{"compound": "Li3Ag2", "space_group": "P4/mmm, tetragonal", "method": "DFT-PBE", "average DOS within approximately ±0.2 eV of the Fermi level [states/eV per atom]": 0.321}
{"compound": "PdPtGeSi", "space_group": "Pm", "system": "+1.5% biaxial strain in the (001) plane, other dimensions held", "method": "DFT-PBEsol", "average DOS within approximately ±0.2 eV of the Fermi level [states/eV per atom]": 0.255, "E_strained − E_unstrained [meV atom⁻¹]": 7.155, "mean in-plane stress σ_∥ (positive = tensile) [GPa]": 5.051}
{"compound": "Pt3PdSi4", "space_group": "Pm, monoclinic", "system": "(010) plane strained biaxially by +2%", "method": "rSCAN", "average DOS within approximately ±0.2 eV of the Fermi level [states/eV per atom]": 0.238}
{"compound": "Pb2TiVO6", "space_group": "P4/mmm, tetragonal", "method": "WC", "average DOS within approximately ±0.2 eV of the Fermi level [states/eV per atom]": 0.300}
{"compound": "TaVS5", "space_group": "Pm", "system": "at 1 GPa", "method": "DFT-PBEsol", "average DOS within approximately ±0.2 eV of the Fermi level [states/eV per atom]": 0.577}
{"compound": "GaSbSeTe2", "space_group": "Imm2", "system": "+1.5% uniaxial strain along [001]", "method": "PBE+D3", "remark": "doubtful", "average DOS within approximately ±0.2 eV of the Fermi level [states/eV per atom]": 0.345}
{"compound": "V2WCN2", "space_group": "Pm", "system": "on the lattice of Ta2WCN2", "method": "DFT-r2SCAN", "average DOS within approximately ±0.2 eV of the Fermi level [states/eV per atom]": 0.333}
{"compound": "PtPd2NiSi4", "space_group": "Pm, monoclinic", "system": "biaxially strained by +2% in the (010) plane, cell otherwise fixed", "method": "DFT-PBEsol", "average DOS within approximately ±0.2 eV of the Fermi level [states/eV per atom]": 0.292, "E_strained − E_unstrained [meV atom⁻¹]": 13.14, "mean in-plane stress σ_∥ (positive = tensile) [GPa]": 7.189}
{"compound": "CrMoN2", "space_group": "Pmm2, orthorhombic", "system": "(001) plane strained biaxially by -1.5%", "method": "DFT-PBEsol", "average DOS within approximately ±0.2 eV of the Fermi level [states/eV per atom]": 0.587, "avg. Fermi velocity v_F [10⁵ m/s]": 3.680, "E_strained − E_unstrained [meV atom⁻¹]": 11.25, "mean in-plane stress σ_∥ (positive = tensile) [GPa]": -13.37}
{"compound": "AlB2-type ThNi2", "method": "DFT (LDA)", "average DOS within approximately ±0.2 eV of the Fermi level [states/eV per atom]": 1.065, "avg. Fermi velocity v_F [10⁵ m/s]": 3.015}
{"compound": "CrRbO2", "space_group": "R-3m, rhombohedral", "system": "pressure: 10 GPa", "method": "DFT (LDA)", "average DOS within approximately ±0.2 eV of the Fermi level [states/eV per atom]": 0.335, "avg. Fermi velocity v_F [10⁵ m/s]": 2.215, "spin polarization ratio near the Fermi energy [%]": 60.49, "maximum local spin moment [μB]": 2.680}
{"compound": "AgZn", "space_group": "P4/mmm, tetragonal", "method": "DFT (LDA)", "average DOS within approximately ±0.2 eV of the Fermi level [states/eV per atom]": 0.236, "avg. Fermi velocity v_F [10⁵ m/s]": 14.72}